Simulation summary

## alpha-quartz silica (P3221, no. 154), As_Si–F_i, charge -1, spin 1/2, about C1 symmetry, nucleus: O with 1 Si at 1.60 Å and 1 As at 1.84 Å, 1.84 Å from the atom with the most spin
DFT-HSE06 results
remark: this charge is never the stable one
principal ¹⁷O hyperfine value (smallest in size): -87.4 MHz
principal ¹⁷O hyperfine value (middle in size): -88.1 MHz
principal ¹⁷O hyperfine value (largest in size): -153 MHz
core-polarization part of the isotropic ¹⁷O hyperfine coupling: 16.3 MHz

## HfO2 (Pca21), vacancy of Hf next to a vacancy of O, charge -1, spin 1/2, on the O site with 3 Hf at a mean 2.10 Å, about C1 symmetry, nucleus: O with 3 Hf at 2.06 to 2.21 Å and 1 O at 2.22 Å, 2.22 Å from the atom with the most spin
DFT-HSE06 results
remark: this charge is never the stable one; the electron may be partly the host's own
principal ¹⁷O hyperfine value (smallest in size): -8.66 MHz
principal ¹⁷O hyperfine value (middle in size): -8.98 MHz
principal ¹⁷O hyperfine value (largest in size): -146 MHz
core-polarization part of the isotropic ¹⁷O hyperfine coupling: 39.0 MHz